pristine Ru(0001), reaction Hf(MeCp)2Me(OMe) → C14H19HfO* + H* (by C-H scission; Hf(MeCp)2Me(OMe) = methoxo(methyl)bis(methylcyclopentadienyl)hafnium) at a full inhibitor layer of (dimethylamino)trimethylsilane (bound by SiMe3(NMe2) → SiC5H14N* + ½ H2; 1.9 per nm²), A = 1.57 nm² per cell
functional: optB88-vdW//r2SCAN+rVV10
remark: not checked against measurements; the inhibitors move aside, over an unknown barrier
reaction energy before product desorption, relative to the separated reactants: -0.10 eV